Simulation summary

DFT-PBEsol run on HfO2 (space group Pca21), Zr migration by the interstitial mechanism, path: the lowest for long-range travel along one line, charge +4 (remark: depends on the cell's size; a rival form or path lies close; not checked against measurements) finished: activation volume for migration (positive when the barrier increases with pressure) = -0.9 Å³, strain derivative of the migration barrier for biaxial strain in the (001) plane (tensile positive) = -15 meV/%, dE_m/dε (uniaxial stress ∥ [100], tensile ε > 0) = -50 meV/%
DFT (r2SCAN) run on cubic elemental silver (Ag) (space group Fm-3m), B_i diffusion, path: the lowest for long-range travel (remark: the same calculation in PBEsol missed its lab check) finished: activation volume for migration (positive when the barrier increases with pressure) = 3.6 Å³, lowest slope of migration energy vs. tensile biaxial strain in the (111) plane among hop orientations = -117 meV/%, rate of change of the diffusion barrier with equibiaxial tensile strain in the (111) plane, highest value over orientations = 66 meV/%, minimum strain derivative of the migration barrier over orientations, uniaxial stress along [100] (tensile strain positive) = -29 meV/%, largest (most positive) strain coefficient of the migration energy among orientations, under uniaxial tension along [100] = 48 meV/%
hybrid DFT (HSE06) run on bixbyite In2O3 (space group Ia-3), Sn migration by the vacancy mechanism, path: the lowest for long-range travel, on In's site, paired with a vacancy of In, charge -2 (remark: a rival form or path lies close; not checked against measurements) finished: activation volume for migration (positive when the barrier increases with pressure) = 2.0 Å³, lowest slope of migration energy vs. tensile biaxial strain in the (001) plane among hop orientations = -137 meV/%, rate of change of the diffusion barrier with equibiaxial tensile strain in the (001) plane, highest value over orientations = 89 meV/%, minimum strain derivative of the migration barrier over orientations, uniaxial stress along [110] (tensile strain positive) = -47 meV/%, largest (most positive) strain coefficient of the migration energy among orientations, under uniaxial tension along [110] = 73 meV/%
DFT (r2SCAN) run on 4H-silicon carbide (space group P63mc), W_i diffusion, path: the lowest for long-range travel within one plane, charge 0 (remark: a rival form or path lies close; not checked against measurements) finished: activation volume for migration (positive when the barrier increases with pressure) = 6.2 Å³, strain derivative of the migration barrier for biaxial strain in the (001) plane (tensile positive) = 56 meV/%, minimum strain derivative of the migration barrier over orientations, uniaxial stress along [100] (tensile strain positive) = -53 meV/%, largest (most positive) strain coefficient of the migration energy among orientations, under uniaxial tension along [100] = 103 meV/%
DFT (r2SCAN) run on CuAu-I ordered InGaAs2 (space group P-4m2), Cr_i diffusion, an ordered alloy, path: the lowest for long-range travel within one plane, charge +1 (remark: a rival form or path lies close; not checked against measurements) finished: activation volume for migration (positive when the barrier increases with pressure) = 5.1 Å³, strain derivative of the migration barrier for biaxial strain in the (001) plane (tensile positive) = -25 meV/%, smallest (signed) strain coefficient of the migration barrier over all orientations, uniaxial tension along tetragonal [100] = -19 meV/%, maximum strain derivative of the migration barrier over orientations, for tensile strain under uniaxial stress along [100] of the tetragonal cell = -6 meV/%
DFT (r2SCAN) run on bcc molybdenum, diffusion of molybdenum-site aluminum via molybdenum vacancies, path: the lowest for long-range travel (remark: a rival form or path lies close; the same calculation in PBEsol missed its lab check) finished: activation volume for migration (positive when the barrier increases with pressure) = -0.2 Å³, lowest slope of migration energy vs. tensile biaxial strain in the (110) plane among hop orientations = -51 meV/%, rate of change of the diffusion barrier with equibiaxial tensile strain in the (110) plane, highest value over orientations = 51 meV/%, minimum strain derivative of the migration barrier over orientations, uniaxial stress along [100] (tensile strain positive) = -21 meV/%, largest (most positive) strain coefficient of the migration energy among orientations, under uniaxial tension along [100] = 13 meV/%
DFT (r2SCAN) run on C54-titanium disilicide, diffusion of titanium-site platinum via titanium vacancies, path: the lowest for long-range travel along one line (remark: a rival form or path lies close; not checked against measurements) finished: activation volume for migration (positive when the barrier increases with pressure) = 9.4 Å³, strain derivative of the migration barrier for biaxial strain in the (001) plane (tensile positive) = -136 meV/%, dE_m/dε (uniaxial stress ∥ [100], tensile ε > 0) = -68 meV/%
DFT-PBEsol run on c-silicon, Pt_i diffusion, path: the lowest for long-range travel, charge 0 (remark: an unconfirmed saddle; the same calculation in r2SCAN missed its lab check) finished: activation volume for migration (positive when the barrier increases with pressure) = -4.8 Å³, lowest slope of migration energy vs. tensile biaxial strain in the (001) plane among hop orientations = 29 meV/%, rate of change of the diffusion barrier with equibiaxial tensile strain in the (001) plane, highest value over orientations = 44 meV/%, minimum strain derivative of the migration barrier over orientations, uniaxial stress along [110] (tensile strain positive) = 6 meV/%, largest (most positive) strain coefficient of the migration energy among orientations, under uniaxial tension along [110] = 35 meV/%
DFT (r2SCAN) run on C (space group Fd-3m), Br migration by the interstitial mechanism, path: the lowest for long-range travel, charge +1 (remark: this method missed its lab check) finished: activation volume for migration (positive when the barrier increases with pressure) = 0.2 Å³, lowest slope of migration energy vs. tensile biaxial strain in the (001) plane among hop orientations = -45 meV/%, rate of change of the diffusion barrier with equibiaxial tensile strain in the (001) plane, highest value over orientations = 7 meV/%, minimum strain derivative of the migration barrier over orientations, uniaxial stress along [110] (tensile strain positive) = -278 meV/%, largest (most positive) strain coefficient of the migration energy among orientations, under uniaxial tension along [110] = 285 meV/%
hybrid DFT (HSE06) run on theta-aluminum oxide, diffusion of aluminum-site magnesium via aluminum vacancies, path: the lowest for long-range travel along one line, charge -4 (remark: a rival form or path lies close; the pair may not be bound; not checked against measurements) finished: activation volume for migration (positive when the barrier increases with pressure) = 9.1 Å³, strain derivative of the migration barrier for biaxial strain in the (001) plane (tensile positive) = -299 meV/%, dE_m/dε (uniaxial stress ∥ [100], tensile ε > 0) = -12 meV/%
DFT (r2SCAN) run on hexagonal germania, H_i diffusion, path: the lowest for long-range travel, charge +1 (remark: a rival form or path lies close; not checked against measurements) finished: activation volume for migration (positive when the barrier increases with pressure) = -4.4 Å³, strain derivative of the migration barrier for biaxial strain in the (001) plane (tensile positive) = 25 meV/%, minimum strain derivative of the migration barrier over orientations, uniaxial stress along [100] (tensile strain positive) = -13 meV/%, largest (most positive) strain coefficient of the migration energy among orientations, under uniaxial tension along [100] = 33 meV/%
hybrid DFT (HSE06) run on α-gallium(III) nitride, B_i diffusion, path: the lowest for long-range travel within one plane, charge +1 (remark: a rival form or path lies close; not checked against measurements) finished: activation volume for migration (positive when the barrier increases with pressure) = -5.1 Å³, strain derivative of the migration barrier for biaxial strain in the (001) plane (tensile positive) = 279 meV/%, minimum strain derivative of the migration barrier over orientations, uniaxial stress along [100] (tensile strain positive) = 54 meV/%, largest (most positive) strain coefficient of the migration energy among orientations, under uniaxial tension along [100] = 176 meV/%
hybrid DFT (HSE06) run on wurtzite zinc(II) oxide (space group P63mc), Si_i diffusion, path: the lowest for long-range travel within one plane, charge +4 (remark: a rival form or path lies close; not checked against measurements) finished: activation volume for migration (positive when the barrier increases with pressure) = 12.5 Å³, strain derivative of the migration barrier for biaxial strain in the (001) plane (tensile positive) = -46 meV/%, minimum strain derivative of the migration barrier over orientations, uniaxial stress along [100] (tensile strain positive) = -60 meV/%, largest (most positive) strain coefficient of the migration energy among orientations, under uniaxial tension along [100] = 11 meV/%
hybrid DFT (HSE06) run on monoclinic ZrO2 (space group P21/c), Ru migration by the interstitial mechanism, path: the lowest for long-range travel within one plane, charge +1 (remark: a rival form or path lies close; not checked against measurements) finished: activation volume for migration (positive when the barrier increases with pressure) = 2.4 Å³
RPBE run on cubic gold (Au) (space group Fm-3m), diffusion of gold-site titanium via gold vacancies, path: the lowest for long-range travel (remark: the same calculation in PBEsol missed its lab check) finished: activation volume for migration (positive when the barrier increases with pressure) = 4.2 Å³, lowest slope of migration energy vs. tensile biaxial strain in the (111) plane among hop orientations = -19 meV/%, rate of change of the diffusion barrier with equibiaxial tensile strain in the (111) plane, highest value over orientations = -18 meV/%, minimum strain derivative of the migration barrier over orientations, uniaxial stress along [100] (tensile strain positive) = -56 meV/%, largest (most positive) strain coefficient of the migration energy among orientations, under uniaxial tension along [100] = 24 meV/%
RPBE run on hcp ruthenium metal, diffusion of ruthenium-site niobium via ruthenium vacancies, path: the lowest for long-range travel (remark: a rival form or path lies close; the same calculation in PBEsol missed its lab check) finished: activation volume for migration (positive when the barrier increases with pressure) = 3.1 Å³, strain derivative of the migration barrier for biaxial strain in the (001) plane (tensile positive) = -70 meV/%, minimum strain derivative of the migration barrier over orientations, uniaxial stress along [100] (tensile strain positive) = -62 meV/%, largest (most positive) strain coefficient of the migration energy among orientations, under uniaxial tension along [100] = 27 meV/%
hybrid DFT (HSE06) run on wurtzite aluminum nitride, Ga_i diffusion, path: the lowest for long-range travel within one plane, charge +3 (remark: a rival form or path lies close; not checked against measurements) finished: activation volume for migration (positive when the barrier increases with pressure) = 5.6 Å³, strain derivative of the migration barrier for biaxial strain in the (001) plane (tensile positive) = -31 meV/%, minimum strain derivative of the migration barrier over orientations, uniaxial stress along [100] (tensile strain positive) = -34 meV/%, largest (most positive) strain coefficient of the migration energy among orientations, under uniaxial tension along [100] = 22 meV/%
DFT-PBEsol run on MgO (space group Fm-3m), N migration by the interstitial mechanism, path: the lowest for long-range travel, charge -1 (remark: a rival form or path lies close; not checked against measurements) finished: activation volume for migration (positive when the barrier increases with pressure) = 1.4 Å³, lowest slope of migration energy vs. tensile biaxial strain in the (001) plane among hop orientations = -153 meV/%, rate of change of the diffusion barrier with equibiaxial tensile strain in the (001) plane, highest value over orientations = 48 meV/%, minimum strain derivative of the migration barrier over orientations, uniaxial stress along [110] (tensile strain positive) = -123 meV/%, largest (most positive) strain coefficient of the migration energy among orientations, under uniaxial tension along [110] = 22 meV/%
DFT (r2SCAN) run on A-lanthana, Co_i diffusion, path: the lowest for long-range travel within one plane, charge 0 (remark: a rival form or path lies close; not checked against measurements) finished: activation volume for migration (positive when the barrier increases with pressure) = -3.6 Å³